Simulation summary

When the (110) facet of FrRbMnF6 (francium rubidium manganese fluoride) (F-43m) (12.5-Å-thick slab) is calculated with DFT (r2SCAN), the IP is 7.64 eV.
We ran hybrid DFT (HSE06) on the (10-10) surface of CePtIn (P-62m) (13.0 Å film) and found that its workfunction is 2.98 eV.
We ran mBEEF on Cu substituting for Mn in MnSe (I-4m2) (1 in 16) and found that its M_tot per cell is 4 μB and its largest single-site spin moment (m_max) is 4.392 μB.
We ran rVV10 on As4Sb4TeSe5 (P2/m) and found that its V/N is 27.3 A^3/atom.
We ran vdW-DF2 on a neutral vacancy on the palladium sublattice (site 5 of 5) in intermetallic La3TiPd12 (P4/mmm) (vs. pure elements, 32 atoms/cell) (remark: doubtful: it includes the strain energy of another functional's geometry) and found that its defect formation enthalpy ΔHf is 0.63 eV.
We ran DFT (r2SCAN) on the (11-20) facet of intermetallic Au2AgCuIn (R3m) (7.4-Å-thick slab) and found that its mean NN distance is 2.645 Å, its distance between the top and bottom atomic planes of the slab is 7.056 Å and its shortest interatomic distance is 2.406 Å.
When a neutral P vacancy in Ba5Al5P (P-6m2) (44-atom cell) is calculated with DFT (r2SCAN), the DOS near EF (about ±0.4 eV) is 0.432 states/eV per atom.
When the (100) facet of Ti3InN (titanium indium nitride) (C2/m) (8.9-Å-thick slab) is calculated with DFT (PBEsol), the surface energy γ is 1.77 J m-2.
We ran DFT (r2SCAN) on a neutral vacancy on the sulfur sublattice (6-fold site) in Mg6CrS8 (magnesium chromium sulfide) (Fm-3m) (vs. pure elements, 30 atoms/cell) and found that its defect formation enthalpy ΔHf is 0.94 eV.
We ran PET-OMat-S (machine-learned potential) on La3Pt2Si4 (lanthanum platinum silicide) (C2/m) and found that its ΔEf is -1.04 eV per atom.
We ran HISS on HgCd2Se2Te (Cm) and found that its calculated Eg (direct) is 1.115 eV.
When the (110) facet of Ga2AsBi (I-42d) (19.1-Å-thick slab) is calculated with hybrid DFT (HSE06), the calculated energy gap is 0.66 eV.
We ran hybrid DFT (HSE06) on Zr6RuTe2 (zirconium ruthenium telluride) (P-62m) and found that its V/N is 21.4 A^3/atom.
We ran HSE06+D3(BJ) on Ga4Se3S (Pmc21) and found that its calculated maximum bandgap in the neighbourhood of the Fermi energy is 1.806 eV and its calculated occupied-unoccupied gap is 1.806 eV.
We ran hybrid DFT (HSE06) on a (001) film of Pd2Au5Ag2 (about 8 Å thick (on the ordered crystal's own axes), with Hg for the outermost Au) and found that its DOS near EF (about ±0.2 eV) is 0.244 states/eV per atom.
When the (100) facet of intermetallic CoPt2 (I4/mmm) (4.0-Å-thick slab) is calculated with DFT (r2SCAN), the DOS near EF (about ±0.2 eV) is 0.801 states/eV per atom, the spin polarisation in the vicinity of the Fermi level is -54.74 % and the largest single-site spin moment (m_max) is 2.264 μB.
When the (001) surface of Sc3BiTe2 (I4/mmm) (8.8 Å film) is calculated with hybrid DFT (HSE06) (remark: doubtful: it includes the strain energy of another functional's geometry), the surface energy γ is 0.38 J m-2.
We ran PET-OMat-S (machine-learned potential) on Sb substituting for Bi in Cs2AuBi (Cmcm) (1 in 8) and found that its substitution energy is -0.31 eV.
When the (001) surface of RuAl2 (I4/mmm) (12.6 Å film) is calculated with DFT (PBEsol), the surface energy γ is 1.80 J m-2.
When a free-standing 2D crystal of PtS2 (platinum sulfide) (R-3m) (thickness of 3 layers) is calculated with rev-vdW-DF2, the energy of cleavage is 0.36 J m-2.
We ran hybrid DFT (HSE06) on the (11-20) facet of SrGa2Si2 (strontium gallium silicide) (P-3m1) (8.4-Å-thick slab) and found that its calculated Eg (direct) is 0.659 eV.
We ran DFT (r2SCAN) on InCrO2 (indium chromium oxide) (R-3m) and found that its cell parameter a is 3.000 Å and its cell parameter along the c axis is 19.50 Å.
When palladium at the nickel position (next to 2 Au and 10 Ni) in intermetallic Ni8Au (I4/mmm) (12.5% Pd substitution) is calculated with r2SCAN+rVV10, the DOS near EF (about ±0.4 eV) is 1.096 states/eV per atom, the spin polarisation in the vicinity of the Fermi level is -73.56 %, the M_tot per cell is 5.711 μB and the largest single-site spin moment (m_max) is 0.858 μB.
When LuPd2Si (Pnma) is calculated with DFT (PBEsol), the DOS near EF (about ±0.4 eV) is 0.383 states/eV per atom.